DFT results

monoclinic TiMoSi2 (titanium molybdenum silicide) (C2/m, monoclinic) | DFT (r2SCAN) | density of states N(E) averaged over approximately EF ± 0.2 eV 0.600 states/eV per atom | mean magnitude of the group velocity on the Fermi surface 4.975 10⁵ m/s | direction-averaged Drude plasma frequency 5.748 eV | ρ × λ (directional average) 8.683 10⁻¹⁶ Ω m²
trigonal Nb2TiCN2 (P-3m1, trigonal) | hybrid DFT (HSE06) | density of states N(E) averaged over approximately EF ± 0.2 eV 0.361 states/eV per atom | Voigt–Reuss–Hill shear modulus 205.0 GPa | E_Hill 506.7 GPa | C11 588.0 GPa | C12 166.5 GPa | C13 206.1 GPa
VWRh6 (P4/mmm) | optB86b-vdW | density of states N(E) averaged over approximately EF ± 0.2 eV 0.706 states/eV per atom
tetragonal CaCuO2 (calcium copper oxide) (P4/mmm, tetragonal) | DFT (PBEsol) | density of states N(E) averaged over approximately EF ± 0.2 eV 0.173 states/eV per atom | mean magnitude of the group velocity on the Fermi surface 6.768 10⁵ m/s
orthorhombic MoPd intermetallic (Pmma, orthorhombic) | DFT-LDA | density of states N(E) averaged over approximately EF ± 0.2 eV 0.844 states/eV per atom | mean magnitude of the group velocity on the Fermi surface 3.662 10⁵ m/s
hexagonal Ti3Ta3Ge2Si (P-62m, hexagonal) | DFT (PBEsol) | density of states N(E) averaged over approximately EF ± 0.2 eV 0.792 states/eV per atom | Voigt–Reuss–Hill shear modulus 92.94 GPa | E_Hill 238.9 GPa | C11 300.8 GPa | C12 122.5 GPa | C13 140.4 GPa
monoclinic Pt3TeS2Se3 (Cm, monoclinic), -3% uniaxial strain along [010] | HSE06+D3(BJ) | density of states N(E) averaged over approximately EF ± 0.2 eV 0.100 states/eV per atom | E(ε) − E(0) 8.348 meV atom⁻¹ | σ (uniaxial, tension positive) -4.484 GPa
hexagonal VWRuC (vanadium tungsten ruthenium carbide) (P-6m2, hexagonal) | DFT (r2SCAN) | density of states N(E) averaged over approximately EF ± 0.2 eV 0.586 states/eV per atom
monoclinic Nb3TaPN3 (Cm, monoclinic) | DFT (PBEsol) | density of states N(E) averaged over approximately EF ± 0.2 eV 0.062 states/eV per atom
monoclinic WMo intermetallic (P21/m, monoclinic) | DFT (PBEsol) | density of states N(E) averaged over approximately EF ± 0.2 eV 0.541 states/eV per atom | mean magnitude of the group velocity on the Fermi surface 7.300 10⁵ m/s | direction-averaged Drude plasma frequency 8.110 eV | ρ × λ (directional average) 6.855 10⁻¹⁶ Ω m² | ΔE (vs. Cmmm phase) 0.73 meV atom⁻¹
Co (Pm-3n) | HSE12 | density of states N(E) averaged over approximately EF ± 0.2 eV 0.312 states/eV per atom | spin polarization near the Fermi level -37.18 % | highest spin magnetic moment among all atomic sites 2.257 Bohr magnetons; vs measured: Co (phase not stated): ordered moment 1.71 μB (for Co, net of 3d and 4s parts, neutron diffraction)
trigonal Cd2SnSSe2 (P3m1, trigonal) | DFT (PBEsol) | density of states N(E) averaged over approximately EF ± 0.2 eV 0.104 states/eV per atom | Voigt–Reuss–Hill shear modulus 28.83 GPa | E_Hill 75.85 GPa | C11 107.1 GPa | C12 49.23 GPa | C13 52.02 GPa
orthorhombic Sc3B4 (scandium boride) (Immm, orthorhombic) | hybrid DFT (HSE06) | density of states N(E) averaged over approximately EF ± 0.2 eV 0.343 states/eV per atom
tetragonal Nb4CN (I-4m2, tetragonal) | hybrid DFT (HSE06) | density of states N(E) averaged over approximately EF ± 0.2 eV 0.607 states/eV per atom
Nb8Cu (I4/mmm) | DFT (PBEsol) | density of states N(E) averaged over approximately EF ± 0.2 eV 1.015 states/eV per atom | Voigt–Reuss–Hill shear modulus 36.00 GPa | E_Hill 101.3 GPa | C11 220.4 GPa | C12 187.8 GPa | C13 141.5 GPa
monoclinic SnSiGe2 (Pm, monoclinic) | DFT (PBEsol) | density of states N(E) averaged over approximately EF ± 0.2 eV 0.045 states/eV per atom
cubic WMoNiAl intermetallic (F-43m, cubic), on the lattice of TaMoNiAl | DFT (PBEsol) | density of states N(E) averaged over approximately EF ± 0.2 eV 0.847 states/eV per atom | mean magnitude of the group velocity on the Fermi surface 3.063 10⁵ m/s | highest spin magnetic moment among all atomic sites 0.000 Bohr magnetons
orthorhombic ZnIn2 intermetallic (Cmmm, orthorhombic), on the lattice of MgIn2 | r²SCAN+D3(BJ) | density of states N(E) averaged over approximately EF ± 0.2 eV 0.399 states/eV per atom
cubic ZrAgZn2 intermetallic (Fm-3m, cubic) | hybrid DFT (HSE06) | density of states N(E) averaged over approximately EF ± 0.2 eV 0.362 states/eV per atom | mean magnitude of the group velocity on the Fermi surface 6.570 10⁵ m/s
tetragonal Ti2Ir intermetallic (I4/mmm, tetragonal) | HISS+SOC | density of states N(E) averaged over approximately EF ± 0.2 eV 0.303 states/eV per atom | mean magnitude of the group velocity on the Fermi surface 5.532 10⁵ m/s
LaAu2Zn2 (I4/mmm), +1.5% uniaxial strain along [001] | WC | density of states N(E) averaged over approximately EF ± 0.2 eV 0.560 states/eV per atom | E(ε) − E(0) 0.214 meV atom⁻¹ | σ (uniaxial, tension positive) 0.599 GPa
cubic FeNi3S4 (iron nickel sulfide) (P-43m, cubic) | r²SCAN+rVV10 (remark: doubtful) | density of states N(E) averaged over approximately EF ± 0.2 eV 0.520 states/eV per atom | spin polarization near the Fermi level 64.31 % | highest spin magnetic moment among all atomic sites 2.262 Bohr magnetons
trigonal V2W intermetallic (P-3m1, trigonal) | DFT (PBEsol) | density of states N(E) averaged over approximately EF ± 0.2 eV 1.214 states/eV per atom | mean magnitude of the group velocity on the Fermi surface 3.420 10⁵ m/s | Voigt–Reuss–Hill shear modulus 62.86 GPa | E_Hill 173.3 GPa | C11 310.2 GPa | C12 198.4 GPa
TaW2Mo2 (I4/mmm) | DFT (PBEsol) | density of states N(E) averaged over approximately EF ± 0.2 eV 0.377 states/eV per atom | Voigt–Reuss–Hill shear modulus 130.9 GPa | E_Hill 340.1 GPa | C11 493.1 GPa | C12 179.2 GPa | C13 179.8 GPa